HSE06 run on Mg2SnGeN4 in Pmn21 finished: computed band gap = 2.78 eV